Calculated properties

## BaN3Cl in P2_1/m, (010) face, 6.7 Å film
DFT-r2SCAN results
ionisation energy: 5.57 eV

## cubic K2GeF6, (110) face, 11.6 Å film
DFT-PBEsol results
ionisation energy: 8.62 eV

## CaHI in P4/nmm, sheet, 1 layer
HSE06+D3 results
ionisation energy: 7.14 eV

## RbMgMnCl6 in C2, (100) face, 6.5 Å film
DFT-r2SCAN results
ionisation energy: 7.56 eV

## TiSiC2 in P3m1, (11-20) surface, 6.5 Å film
WC results
ionisation energy: 3.93 eV

## Zn2CdTe3 in Cmc2_1, (100) face, 19.7 Å film
HISS results
ionisation energy: 6.02 eV

## Ca2Hf3O8 in C2/m, (110) face, 5.5 Å film
DFT-PBEsol results
ionisation energy: 5.95 eV

## ordered SrSe0.8Te0.2 in I4/m, (100) face, 19.9 Å film
HSE12s+SOC results
ionisation energy: 4.87 eV

## LaAlO3 in C2/c, (010) surface, 9.8 Å film
revTPSS results
ionisation energy: 5.26 eV

## ordered In0.4Al0.6Sb in I-4m2, (100) face, 4.5 Å film
DFT-r2SCAN results
ionisation energy: 5.15 eV

## GaAl3N2P2 in P3m1, (11-20) surface, 5.2 Å film
HISS results
ionisation energy: 6.18 eV

## KCdBiCl6 in P312, (11-20) face, 6.9 Å film
DFT-PBEsol results
ionisation energy: 7.29 eV